Simulation summary

- ordered Hf₀.₅Zr₀.₅O₂ (space group Pc, monoclinic), Hᵢ–W_Hf pair, total magnetization (μB): 2 for q = +1, 1 for q = 0, metastable minimum for q = +1: HSE (remark: a lower electronic state was found; one vibration describes it poorly; from an extrapolated curve; such barriers missed their lab check, and real ones can be far lower) classical capture barrier from the configuration-coordinate curves (electron capture at charge +1) 0.05 eV, Marcus capture barrier (electron capture at charge +1) 0.05 eV
- α-quartz SiO2 (space group P3221), Al on Si's site next to interstitial F, net spin 1 μB at charge -1 and 0 μB at charge -2: HISS (remark: it has rearranged away from the named sites; the pair isn't bound at some charges; such barriers missed their lab check, and real ones can be far lower) classical capture barrier from the configuration-coordinate curves (electron capture at charge -1) 0.73 eV, Marcus capture barrier (electron capture at charge -1) 1.06 eV, Marcus capture barrier (hole capture at charge -2) 0.63 eV
- wurtzite BeO (space group P6₃mc, hexagonal), F_O, total magnetic moment 0 μB for q = -1 and 1 μB for q = -2: HSE (remark: one charge is never the lowest (negative U); such barriers missed their lab check, and real ones can be far lower) classical capture barrier from the configuration-coordinate curves (electron capture at charge -1) 0.40 eV
- 3C-SiC (space group F-43m), Pt on Si's site, net spin 0 μB at charge +2 and 1 μB at charge +1: HSE (remark: the same atoms are lower as another defect; the carrier changes its orbital on the way; from an extrapolated curve; such barriers missed their lab check, and real ones can be far lower) classical capture barrier from the configuration-coordinate curves (electron capture at charge +2) 1.18 eV
- anatase (TiO₂), V_Ti, total magnetization (μB): 2 for q = 0, 1 for q = -1, metastable minimum for q = -1: HISS (remark: one charge is never the lowest (negative U); such barriers missed their lab check, and real ones can be far lower) classical capture barrier from the configuration-coordinate curves (electron capture at charge 0) 0.01 eV, Marcus capture barrier (electron capture at charge 0) 0.00 eV
- Si, Fᵢ–Sn_Si pair, total magnetization (μB): 1 for q = 0, 0 for q = -1, metastable minimum for q = 0: r²SCAN (remark: one charge is never the lowest (negative U); from an extrapolated curve; such barriers missed their lab check, and real ones can be far lower) classical capture barrier from the configuration-coordinate curves (hole capture at charge -1) 0.02 eV
- α-Al₂O₃ (space group R-3c, rhombohedral), Niᵢ, total magnetic moment 1 μB for q = -1 and 0 μB for q = -2: HISS (remark: one charge is never the lowest (negative U); one vibration describes it poorly; such barriers missed their lab check, and real ones can be far lower) classical capture barrier from the configuration-coordinate curves (electron capture at charge -1) 0.05 eV, Marcus capture barrier (electron capture at charge -1) 0.01 eV
- m-HfO₂, Oᵢ–Hᵢ pair, total magnetization (μB): 1 for q = -2, 0 for q = -3, metastable minimum for q = -2: DD-r²SCAN (remark: one charge is never the lowest (negative U); the pair isn't bound at some charges; the host also self-traps holes; from an extrapolated curve; such barriers missed their lab check, and real ones can be far lower) classical capture barrier from the configuration-coordinate curves (hole capture at charge -3) 0.80 eV
- monoclinic ZrO₂ (space group P2₁/c, monoclinic), Ga_Zr, total magnetic moment 1 μB for q = 0 and 0 μB for q = -1: HSE (remark: the same atoms are lower as another defect; the host also self-traps holes; from an extrapolated curve; such barriers missed their lab check, and real ones can be far lower) classical capture barrier from the configuration-coordinate curves (hole capture at charge -1) 0.03 eV, Marcus capture barrier (hole capture at charge -1) 0.04 eV
- beta-Ga₂O₃, V_Ga–Hf_Ga pair, on Ga bonded to 4 O at 1.84 Å on average and Ga bonded to 4 O at 1.84 Å on average, magnetization 1 μB per cell at charge -1 and 0 μB per cell at charge -2, not the lowest-energy form at charge -2: HISS (remark: it has rearranged away from the named sites; one charge is never the lowest (negative U); such barriers missed their lab check, and real ones can be far lower) classical capture barrier from the configuration-coordinate curves (electron capture at charge -1) 0.19 eV, Marcus capture barrier (electron capture at charge -1) 0.20 eV
- bixbyite In₂O₃, Tc_In, In site with 6 O ligands, mean bond length 2.18 Å, net spin moment 2 μB when the charge is +2 and 3 μB when it is +1, metastable geometry at charge +2: r²SCAN (remark: the host also self-traps holes; such barriers missed their lab check, and real ones can be far lower) classical capture barrier from the configuration-coordinate curves (hole capture at charge +1) 0.03 eV, Marcus capture barrier (hole capture at charge +1) 0.03 eV
- GaAs, Pd_Ga, total magnetic moment 3 μB for q = 0 and 2 μB for q = -1: r²SCAN (remark: the spin is unsure; from an extrapolated curve; such barriers missed their lab check, and real ones can be far lower) classical capture barrier from the configuration-coordinate curves (electron capture at charge 0) 0.32 eV, classical capture barrier from the configuration-coordinate curves (hole capture at charge -1) 0.23 eV
- GaN, S_N–F_N pair, total magnetization (μB): 0 for q = +3, 1 for q = +2, metastable minimum for q = +3: r²SCAN (remark: one charge is never the lowest (negative U); the pair isn't bound at some charges; one vibration describes it poorly; such barriers missed their lab check, and real ones can be far lower) classical capture barrier from the configuration-coordinate curves (hole capture at charge +2) 0.00 eV
- InGaZnO4 (space group P2/m), Mg on Zn's site next to a vacancy of In, with its cations ordered, on the In site with 6 O neighbours at a mean 2.19 Å, net spin 2 μB at charge -1 and 1 μB at charge -2: HISS (remark: the same atoms are lower as another defect; from an extrapolated curve; such barriers missed their lab check, and real ones can be far lower) classical capture barrier from the configuration-coordinate curves (hole capture at charge -2) 0.08 eV
- ZnO, V_Zn–Ag_Zn pair, total magnetic moment 1 μB for q = 0 and 0 μB for q = -1: DD-r²SCAN (remark: a lower electronic state was found; such barriers missed their lab check, and real ones can be far lower) classical capture barrier from the configuration-coordinate curves (electron capture at charge 0) 0.37 eV, Marcus capture barrier (electron capture at charge 0) 0.41 eV, Marcus capture barrier (hole capture at charge -1) 0.03 eV
- HfSiO4 (space group I41/amd), Cu on Hf's site, net spin 3 μB at charge 0 and 2 μB at charge -1: DD-r²SCAN (remark: the same atoms are lower as another defect; the spin is unsure; the carrier moves to other atoms on the way, and a lower barrier may exist; such barriers missed their lab check, and real ones can be far lower) classical capture barrier from the configuration-coordinate curves (hole capture at charge -1) 0.19 eV, Marcus capture barrier (hole capture at charge -1) 0.03 eV
- zinc-blende ZnS (space group F-43m), vacancy of Zn, net spin 1 μB at charge -1 and 0 μB at charge -2: r²SCAN (remark: one charge is never the lowest (negative U); less sure for a partly filled level; from an extrapolated curve; such barriers missed their lab check, and real ones can be far lower) classical capture barrier from the configuration-coordinate curves (hole capture at charge -2) 0.44 eV